* GaAs, zinc–silicon defect pair (Zn$_\text{Ga}$–Si$_\text{Ga}$), charge 0, atom: Si with 4 As at 2.37 to 2.40 Å, part of the defect: r²SCAN ΔSCF (remark: such values missed their lab check; one k-point can split like atoms by about 0.3 eV; the frozen core may make Si's shifts 10 to 20% too large) Si 2p BE shift referenced to the silicon-on-gallium defect with charge +1 -0.28 eV, initial-state Si 2p binding-energy shift with respect to the Si_Ga defect with charge +1 -0.28 eV, final-state component of the Si 2p CLS (vs. Si_Ga with q = +1) 0.00 eV
* SiHCl$_3$* → SiCl$_3$* + H* over RuSi(110) in the CsCl structure type, Ru/Si-terminated, carrying 6.2 CO/nm², 0.97 nm² surface supercell: rev-vdW-DF2 (remark: this method missed its lab check on clean surfaces' barriers; DFT didn't follow the whole path) transition-state energy relative to the adsorbed reactant 0.29 eV, transition-state level on the energy profile, with the gas-phase reactant as zero -0.19 eV
* the reaction WO2Cl2* → WO2Cl* + Cl* on Si-terminated tetragonal WSi2(112) precovered with 4.0 N(CH3)2 per nm², 1.24 nm² cell: harmonic transition-state theory on rev-vdW-DF2 (remark: this method missed its lab check on clean surfaces' barriers; the saddle has no imaginary mode on a rigid slab; the surface itself rearranges; the layer rearranges into a higher form than its reference, and a lower one may exist; any barrier to entering the layer is left out; may be too fast, as any rise to the separated fragments isn't counted) log10(reaction probability per collision from the gas) at 300 °C, site blocking by the layer ignored -0.6
* zinc-blende SiGe [F-43m], P on Ge's site next to a vacancy of Si, an ordered alloy, charge +1, C3v symmetry: HSE06 at r²SCAN's lattice average distance between the defect P and its 3 neighbouring Si atoms in a supercell of 64 lattice sites sampled at a single k-point 2.305 Å
* hydroxylated anatase TiO2(001), with 4.7 terminal OH per nm², N atom (in C2H8N, which has no bond to the surface; bonded to 2 H and 2 C; donating 2 H bonds to O) of reacted HNMe2 (turned into C2H8N (with H from the slab, with no bond to the surface)), coverage 0.78 per nm²: r²SCAN+rVV10 (remark: the real surface's full reconstruction is left out; other products may be lower) length of the shortest nitrogen–hydrogen bond 1.05 Å, longest N–H bond 1.06 Å, nitrogen–carbon bond length 1.48 Å, closest H···O contact among donated hydrogen bonds 1.60 Å, vertical offset Δz from the highest non-H atom of the pre-adsorption surface 1.6 Å
* CdI2-type HfS$_2$, nickel incorporated on the hafnium sublattice (Ni$_\text{Hf}$): HSE06 (remark: a charge may not be stable; this method missed its lab check on levels) ZPL energy for electron capture by the -1 charge state 1.20 eV, E$_{rel}$ (e⁻ capture at q = -1) 0.58 eV, average phonon energy for electron capture in charge state -1 30 meV, Huang–Rhys factor S (lower bound, electron capture, q = -1) 19.5, classical CC-diagram barrier to nonradiative electron trapping by a defect of charge -1 0.16 eV, PL peak position for radiative electron capture by the -1 charge state 0.62 eV
* Sc(N(CH3)2)3 adsorbed on Al/Sc-terminated Al3Sc(111) precovered with 5.4 C2H5 per nm², 2.03 nm² surface supercell: RPBE//rev-vdW-DF2 (remark: the same calculation in rev-vdW-DF2 missed its lab check on clean surfaces) chemisorption or physisorption energy (negative if bound) 0.34 eV
* α-cristobalite SiO$_2$(101) slab with F coverage 4.9 nm⁻² and 3.7 nm⁻² of additional HF, recoil ejection of SiF2(OH) from the surface, SiF$_2$(OH) launched as a whole along the outward normal, its Si having 1 bond to surface O and lying 1.03 Å below the outermost atom, 1.63 nm² surface cell, T = 0 K: PBEsol on r²SCAN geometries (remark: not checked against measurements) ΔE for removal of neutral SiF$_2$(OH) to infinity (all atoms frozen) 6.78 eV
* MgZn3Se4 [P-43m], Ge on Mg's site, an ordered alloy: r²SCAN with HSE06 band edges highest stable charge q 2 e, lower limit of the stable charge states 0.00 e
* ZnInGaO4 [R3m], Au on In's site, ordered model, neutral, 1e20 defects/cm³, averaged over directions: r²SCAN + T-matrix and Boltzmann transport (remark: this method missed its lab check; the real, disordered material conducts heat much less well) phonon thermal conductivity at 300 K with mean free paths limited to 20 nm by boundary scattering 5.12 W/mK, phonon thermal conductivity at 300 K with mean free paths limited to 100 nm by boundary scattering 8.72 W/mK, phonon thermal conductivity at 300 K with mean free paths limited to 1000 nm by boundary scattering 14.4 W/mK
* second transition state in the aqueous cleavage of the Zn-O bond of Zn(OH)(H2O)2-OZn(OH)(H2O)2 (a cluster model of an oxide of In, Ga, Zn or Sn, such as IGZO or ITO) by HCl, 3 further explicit waters, etchant at 1 mol/L, its parts already together, a path on which the metal first binds the new group; at this point: Zn-O breaks: B3LYP-D4/C-PCM d(Zn–O) for the bond to the leaving group 2.554 Å, magnitude of the imaginary frequency ν‡ 91 cm-1
* Ti2AlN [P63/mmc], Cl trapped at a vacancy of N, Cl next to 6 Ti, including the vacancy's formation, Cl taken from HCl with release of H2, removed N referred to the pure element: r²SCAN+rVV10 on rescaled r²SCAN geometries (remark: not checked against measurements) E$_{sol}$ (no ZPE) 5.40 eV, E$_{sol}$ incl. r2SCAN ZPE 5.42 eV
* Sn on Si's site near the interface of SiO2 on Si0.75Ge0.25(001) strained to Si, 1.1 Å from interface 1 in a-SiO$_2$, coordinated by 4 O: HSE06 (remark: one site in one model; this method missed its lab check) effective correlation energy U (negative for negative-U behavior), charge state -1 -1.23 eV
* P21/c Hf$_{0.5}$Zr$_{0.5}$O$_2$ with 3.12% of the cations replaced by Ba and 6.25% by Ta, zero stress, one Zr$_{15}$Hf$_{14}$Ta$_2$BaO$_{64}$ special quasirandom structure (SQS): LDA (remark: not checked against measurements) relative energy (polar Pca2_1 phase = 0) -37.1 meV per formula unit
* wurtzite GaN [P63mc], Cd on Ga's site next to interstitial F, charge -1, spin 1/2, about C1 symmetry, nucleus: Ga with 4 N at 1.93 to 1.95 Å, 4.54 Å from the atom with the most spin: HSE06 (remark: the isotropic part lacks core polarization) ⁶⁹Ga principal hyperfine coupling constant (smallest in magnitude) 6.92 MHz, ⁶⁹Ga principal hyperfine coupling constant (second largest in magnitude) 7.25 MHz, largest-magnitude principal value of the ⁶⁹Ga hyperfine tensor 20.3 MHz
* amorphous multicomponent oxide with In, Ga and Zn cations in a mole ratio of 2:1:3, O atom (bonded to 2 Ga and 1 Zn; 2.39 Å from the defect) at interstitial H (charge +1; as a hydroxyl; nearest metals In at 2.7 Å, In at 2.8 Å, Zn at 2.8 Å, Zn at 2.8 Å and Ga at 3.1 Å): LAK on r²SCAN geometries (remark: such values missed their lab check; a learned potential made the glass; includes a lasting rearrangement of the glass) NQCC C_Q for ¹⁷O 5.33 MHz
* Si2N2O [Cmc21], Al on Si's site next to B on Si's site, charge +1, spin 3/2, about C1 symmetry, nucleus: Si with 1 O at 1.60 Å and 3 N at 1.70 to 1.77 Å, 3.45 Å from the atom with the most spin: HSE06 Voronoi atomic spin population ρ -0.005 electrons, local s-channel spin population (PAW-sphere projection) -0.003 electrons, net p-electron spin within the atom's projector augmented-wave sphere -0.009 electrons, d-orbital spin population in the atom's PAW sphere 0.002 electrons
* reaction Ir(EtCp)* + O* → Ir(cyclo[C(CH2CH2)CHCHCHCH])* + OH* on Ir(100): harmonic transition-state theory on RPBE//rev-vdW-DF2 (remark: an adsorbate's ring lies on the surface, and has nearly left its metal) lg(k$_{rev}$/s⁻¹) at 300 °C, site-normalised, unit coverages 3.5
* amorphous In-Zn-O with In:Zn = 5:1, In atom (bonded to 6 O; 2.52 Å from the defect) at interstitial H (charge -1; as a hydroxyl; nearest metals Zn at 2.4 Å, Zn at 2.4 Å, Zn at 2.5 Å, In at 2.5 Å and In at 3.1 Å): r²SCAN (remark: not checked against measurements; a learned potential made the glass; metals trap two of the electrons, and in HSE06 such forms are almost never as stable as charge +1; includes a lasting rearrangement of the glass; without the cell's charged background, about 0.2 eV higher per unit of positive charge; with the core hole its sign may differ) initial-state ΔBE(In 1s) vs. the In mean in the defect-free film 0.06 eV, ΔE$_B$(In 1s, initial state) with respect to the same site in the defect-free cell 0.17 eV
* rearranged form of bare monoclinic HfO2(001), then modified (O replaced by S: 11.4 per nm²), recoil ejection of HfS from the surface, kick along the outward normal to the group HfS as a whole with ligands that it shared with its neighbours, which has 2 Hf-O, 4 Hf-S and 2 S-Hf bonds to the surface and whose Hf lies 1.36 Å below the highest atom, 1.06 nm² cell at 0 K: r²SCAN (remark: not checked against measurements) ΔE for removal of neutral HfS to infinity (all atoms frozen) 15.55 eV
* amorphous In-Zn-O with In:Zn = 2:1, O atom (bonded to 4 In; 2.84 Å from the defect) at an O vacancy (charge +2; the missing O was bonded to 3 In and 1 Zn; nearest metals In at 2.3 Å, In at 2.5 Å, In at 2.6 Å, In at 2.8 Å and Zn at 2.9 Å): HSE06 on r²SCAN geometries (remark: such values missed their lab check; a learned potential made the glass; includes a lasting rearrangement of the glass) NQCC C_Q for ¹⁷O -2.17 MHz
* Pd$_2$Si [P$\bar{6}$2m], Al solute, chemical-potential range limited by precipitation of the pure elements or by vacancies forming spontaneously, without other compounds as competing phases: RPBE on r²SCAN geometries (remark: the same calculation in r2SCAN missed its lab check) Q (V_Pd mechanism, equilibrium, Pd-rich, from the most stable site) 5.13 eV, Si-rich equilibrium activation enthalpy of diffusion via V_Pd, with its most stable site as the zero of energy 1.43 eV
* Hf monomer on bare ZrN(100): r²SCAN+rVV10 (remark: this method missed its lab check on barriers; the program warned about an electronic state) E$_a$ for hopping along the fast-diffusion direction 1.079 eV
* amorphous In-Ga-Zn oxide (In:Ga:Zn = 1:4:1), O atom (neighbours Ga at 1.91 Å (which has 5 O), Zn at 2.12 Å (4 O), In at 2.12 Å (5 O), In at 2.37 Å (6 O); 2.41 Å from the defect) at an O vacancy (charge +2; the missing O was bonded to 2 Ga and 1 Zn; nearest metals Ga at 1.9 Å, Zn at 2.1 Å, Ga at 2.6 Å, Ga at 3.4 Å and Ga at 3.4 Å): r²SCAN (remark: not checked against measurements; a learned potential made the glass; includes a lasting rearrangement of the glass; without the cell's charged background, about 0.2 eV higher per unit of positive charge; with the core hole its sign may differ) initial-state ΔBE(O 1s) vs. the O mean in the defect-free film 0.18 eV, ΔE$_B$(O 1s, initial state) with respect to the same site in the defect-free cell 0.73 eV
* antiferrodistortive SrTiO$_3$, iridium incorporated on the titanium sublattice (Ir$_\text{Ti}$), charge -1, atom: O with 1 Ti at 1.88 Å, 1 Ir at 2.01 Å and 4 Sr at 2.68 to 2.85 Å, 2.0 Å from the defect: r²SCAN ΔSCF (remark: such values missed their lab check) O 1s XPS chemical shift vs. the equivalent site in the defect-free crystal 0.47 eV, O 1s BE shift referenced to the mean over O sites in the pristine host 0.47 eV, initial-state O 1s binding-energy shift with respect to the corresponding site in the pristine crystal 0.53 eV, screening contribution to the O 1s binding-energy shift with respect to the corresponding site in the pristine crystal -0.06 eV
* perovskite SrTiO$_3$ with 2 substitutional Na_Sr and 1 V_O in 8 formula units, most stable configuration found, stress-free, Pm symmetry, pseudocubic setting (a ≤ b ≤ c): LDA (remark: not checked against measurements; its symmetry isn't settled) a-axis lattice constant 3.836 Å, lattice parameter b 3.837 Å, cell length c 3.849 Å, V/Z 56.67 Å^3, mean metal–anion–metal bridging angle between octahedra 170.5 deg
* near-interfacial oxygen vacancy in the HfO$_2$/GaN(0001) system, HfO$_2$/GaN interface #2 (N-polar, (000$\bar{1}$)), 3.9 Å on the amorphous HfO$_2$ side, bonded to 4 Hf: TASK (remark: one site in one model; shallow levels aren't counted; the defect moves or rebonds away from this site; a lower structure may be missing) charge state stable throughout the band gap of GaN 2 e
* CaTiO$_3$ in the perovskite structure with 1 Na and 1 Nb substituting for Ca and Ti, respectively, per 8 f.u., single SQS, zero stress, space group P1, pseudocubic axes with a ≤ b ≤ c: PBEsol (remark: the same calculation in r2SCAN+rVV10 missed its lab check; the perovskite cell's tilts and polarity may come from its cation order; the cell is polar, so this may be a frozen ferroelectric's response) soft-mode frequency (E ∥ a) 67 cm-1, soft-mode frequency (E ∥ b) 59 cm-1, soft-mode wavenumber along c 101 cm-1, fraction of the a-axis ionic permittivity due to the soft mode 0.13, ratio of the soft-mode dielectric strength to the ionic permittivity along b 0.74, c-axis soft-mode contribution normalized to the c-axis ionic dielectric constant 0.10
* glassy As$_2$Se$_3$, reaction As-Se + H2 → As-H + H-Se of one molecule with one As-Se bond, one typical bond, r = 2.45 Å, θ(As–Se–As) = 85°, nearest neighbors of attacked As: 3 Se, of leaving Se: 2 As: r²SCAN on r²SCAN+rVV10 geometries (remark: the same calculation in r2SCAN+rVV10 missed its lab check on reaction energies; a learned potential made the glass) energy change on reaction, starting from the free gas and the gas-free glass (negative when favoured) 0.54 eV
* ZnO, nitrogen–gallium defect pair (N$_\text{O}$–Ga$_\text{Zn}$), most stable geometry for each charge state: HSEsol (remark: not checked against measurements) minimum eigenvalue of the elastic dipole tensor P(q = +1), electron chemical potential at the VBM (positive for a defect that expands the host) -1.0 eV, intermediate principal double-force moment of the defect (elastic dipole, positive = expansive), charge +1, Fermi level at the top of the valence band 3.5 eV, highest principal component of the elastic dipole tensor, P$_{max}$ (charge state +1, Fermi level at the valence band maximum, positive for expansion of the host) 3.5 eV
* reactant complex of the gas-phase reaction Ru(acac)2(CO)2 + C6H5OH → Ru(OC6H5)(acac)(CO)2 + Hacac, singlet; second reactant: a molecular model of a phenolic hydroxyl; surface modeled: an oxidised carbon mask, or a resist; Hacac: acetylacetone (enol), acac: acetylacetonate: ωB97X-D3(BJ) S − S(separated reactants) at 298 K and 1 bar -176.9 J/(mol K), Hirshfeld partial charge summed over the first reactant's atoms 0.10 e
* TaAs [I4$_1$md], unsupported 0.59-nm-thick nanosheet with (001) faces, made, non-symmetric slab, 4 layers of atoms, tantalum-terminated upper face decorated with ordered hydrogen adatoms at an areal density of 8.4 nm⁻²: PBEsol on rescaled r²SCAN geometries (remark: not checked against measurements) surface binding energy per adsorbed H atom with respect to ½ H$_2$ (negative if favourable, not ZPE-corrected) -1.14 eV